Simulation summary

formula, case, method, remark, "E_TS(covered) − E_TS(clean), both relative to the gas phase [eV]"
"transfer of one hydrogen atom from CH3CH2I* to the surface, leaving CH2CH2I*, on Mo(110) initially covered with 2.3 Cp rings/nm²", supercell area of 1.75 nm², rev-vdW-DF2, this method missed its lab check on clean surfaces' barriers; the clean surface's value is doubtful; the saddle is mainly another motion than the bond's breaking; the clean surface's cell may differ in width; further bonds break past the saddle, 0.18